DFT results

Q: What does MS-B86bl give for the (11-20) facet of TiAuAl in P-6m2 (4.3 Å thick layer) (remark: doubtful: it includes the strain energy of another functional's geometry)?
A: The specific surface energy is 1.62 J/m².

Task: estimate the DFT (PBEsol) result for Si incorporated on the B sublattice (SiB) in Be2BO3F in R-3c (1 out of 6).
Answer: M_tot per cell 1 μB and maximum site-projected spin moment 0.133 μB

Task: estimate the DFT (PBEsol) result for P incorporated on the S sublattice (PS) (next to 1 Ba and 5 Sr) in BaSr3S4 in Cmmm (1 out of 16).
Answer: M_tot per cell 1 μB

Task: estimate the DFT (PBEsol) result for SnGe3O8 in C2.
Answer: cell parameter a 6.993 Å, length of lattice vector b 7.000 Å and cell parameter along the c axis 7.533 Å

Q: What does MACE-MPA-0 (machine-learned potential) give for Li incorporated on the Pd sublattice (LiPd) (site 2 of 4) in MgHf2Pd9 in P4/mmm (1 out of 18)?
A: The ΔE_sub is 0.91 eV.

Task: estimate the r2SCAN meta-GGA result for a neutral vacancy on the In sublattice (VIn) (site 1 of 4) in In4AlP2As3 in Cm (30-atom cell, chemical potentials of the pure elements) (remark: doubtful).
Answer: ΔEf 4.39 eV

Task: estimate the r2SCAN meta-GGA result for the (100) facet of β-ZrSi in Cmcm (5.6 Å thick layer).
Answer: work function 3.91 eV

Task: estimate the r2SCAN meta-GGA result for Sr substituting for Na in NaH3PNO3 in P63 (1 in 6) (remark: doubtful).
Answer: ΔE_sub 1.14 eV

Q: What does DFT (PBEsol) give for a (0001) film of Fe2Co3 (about 10 Å thick ({111} on the underlying cubic axes), with Ni for the outermost Fe)?
A: The work function is 5.08 eV.

Q: What does r2SCAN meta-GGA give for neutral interstitial Ir (Ir(i)) in Ir2HgO6 in P-31m (periodic cell with 27 atoms)?
A: The DOS near EF (about ±0.4 eV) is 0.565 states/eV per atom, the spin polarization P close to the Fermi level is 1.44 % and the maximum site-projected spin moment is 0.245 μB.

Q: What does PET-OMat-S (machine-learned potential) give for a neutral Nb interstitial in Nb2MoSe6 in P-1 (36-atom cell, from the pure elements) (remark: doubtful: it includes the strain energy of another functional's geometry)?
A: The ΔEf is 0.60 eV.

Q: What does r²SCAN+rVV10 give for the (110) facet of Ti3NbRu4 in P4/mmm (10.8 Å thick layer)?
A: The work function is 4.63 eV.